## HfO8SnZr2 (space group P-1, triclinic)
optB88-vdW results
remark: doubtful: it includes the strain energy of another functional's geometry
mixing enthalpy with respect to C2/m HfZr3O8 and C2/m HfSn3O8: 12.31 meV per atom